First-principles data

tetragonal Mg$_2$ZrAu$_4$Ge (space group P4/mmm, no. 123) was studied in PBEsol, where its intrinsic resistivity at 300 K equals 35.0 μΩ cm.
Within PBEsol, orthorhombic Ag$_2$Au (space group Immm, no. 71) is found to have an intrinsic resistivity at 300 K of 2.2 μΩ cm.
Within PBEsol, cubic Li$_2$CdIn (space group F$\bar{4}$3m, no. 216) is found to have an intrinsic resistivity at 300 K of 7.9 μΩ cm.
Within PBEsol, cubic TiW$_2$ (space group Fd$\bar{3}$m, no. 227) is found to have an intrinsic resistivity at 300 K of 12.4 μΩ cm.
C15 ZrCo$_2$ (uniaxial [001] strain of -1.6%) was studied in r2SCAN, where its intrinsic resistivity at 300 K equals 45.5 μΩ cm.
tetragonal Nb$_2$W (space group I4/mmm, no. 139) was studied in PBEsol, where its intrinsic resistivity at 300 K equals 9.2 μΩ cm.
Within PBEsol, hexagonal Y$_3$Sc$_3$CuSi$_2$ (space group P$\bar{6}$2m, no. 189) (remark: doubtful) is found to have an intrinsic resistivity at 300 K of 216.6 μΩ cm.
ReRu2 (space group P63/mmc) was studied in r2SCAN, where its intrinsic resistivity at 300 K equals 9.2 μΩ cm.
tetragonal AuCu$_6$Zn (space group P4/mmm, no. 123) was studied in r2SCAN, where its intrinsic resistivity at 300 K equals 3.6 μΩ cm.
Within r2SCAN, BaAuAl2Ge (space group I4mm) is found to have an intrinsic resistivity at 300 K of 26.8 μΩ cm.
Within r2SCAN, tetragonal MgZrAg (space group P4/nmm, no. 129) is found to have an intrinsic resistivity at 300 K of 10.3 μΩ cm.
Within PBEsol, Nb2Ru2CN (space group Pm) is found to have an intrinsic resistivity at 300 K of 72.5 μΩ cm.